DFT results

With r²SCAN ΔSCF, we obtain for the tantalum–hydrogen complex (Ta_{Hf}–H_{i}) in hafnium zirconium oxide (HfZrO4) (space group Pc) (polar orthorhombic phase, Hf and Zr in alternate (001) planes, charge -2, atom: O with 2 Zr at 2.16 to 2.29 Å, 1 Hf at 2.23 Å and 1 Ta at 2.27 Å, 2.3 Å from the defect) (remark: such values missed their lab check) a core-level O 1s binding-energy shift (relative to the same site in the perfect crystal) of -0.60 eV, a core-level O 1s binding-energy shift (relative to the mean over O's sites in the perfect crystal) of -0.38 eV, an initial-state part of the O 1s shift (relative to the same site in the perfect crystal) of -0.41 eV and a final-state (screening) part of the O 1s shift (relative to the same site in the perfect crystal) of -0.19 eV.

With LAK ΔSCF on r²SCAN geometries, we obtain for an O atom (neighbours Ga at 1.86 Å (which has 4 O), Zn at 2.02 Å (4 O), Zn at 2.03 Å (4 O), Zn at 2.11 Å (4 O)) in amorphous 1:3:6 indium-gallium-zinc oxide (pristine structure from quench run 8) (remark: not checked against measurements; a learned potential made the glass) a core-level O 1s binding-energy shift (relative to its element's mean in the defect-free film) of 0.43 eV.